First-principles data

formula, system, method, remark, result
otherwise hydrogen-covered silicon (001)-(2×1) surface, "reaction Ga(C2H5)3(g) → Ga(C2H5)2* + C2H5* (dissociative adsorption) at the two atoms of one dimer (bare Si and bare Si), A = 2.36 nm² per surface cell", HSE06-D3(BJ)//r²SCAN+rVV10, not checked against measurements, "adsorption energy prior to reaction, negative for binding -1.20 eV; energy change on going from the separated reactants to the product -3.33 eV"
α-cristobalite SiO2(101) with 4.9 single silanols per nm², "reaction O-SiMe2(NMe2)* + N2O → O-SiMe(NMe2)(OMe)* + N2 (oxidant's insertion; following O-H* + SiMe2(NMe2)2 → O-SiMe2(NMe2)* + HNMe2; the grafted Si is bonded to one O of the surface), 1.63 nm² cell", ωB97M-V//r²SCAN+rVV10 with a CCSD(T) cluster correction, not checked against measurements, "adsorption energy prior to reaction, negative for binding -0.28 eV; ΔE_rxn from the separated reactants to the separated products -3.54 eV; ΔE_rxn from the separated reactants to the adsorbed products, prior to desorption -3.71 eV; product desorption energy 0.17 eV"